crystal & symmetry & system & method & strain normal to the shear plane at 1.4% shear strain [%] & strain normal to the shear plane at 3.5% shear strain [%] & strain normal to the shear plane at 7% shear strain [%] & strain normal to the shear plane at 10.5% shear strain [%] & strain normal to the shear plane at 14% shear strain [%] & strain normal to the shear plane at 17.5% shear strain [%] \\
\hline
Si & Fd-3m, #227 & under (001)[100] shear, all other stress components relaxed & r2SCAN & 0.0 & 0.1 & 0.3 & 0.7 & 1.1 & 1.4 \\
AlN & P6$_{3}$mc, #186 & ordered alloy with zinc at a site fraction x = 1/8 on the aluminum sublattice, wurtzite, charge-neutral Al$_{7}$ZnN$_{8}$ supercell, space group P3m1, (10-10)[-12-10] shear, other stress components relaxed & r2SCAN & 0.0 & 0.2 & 0.6 & 1.0 & 1.6 & 2.1 \\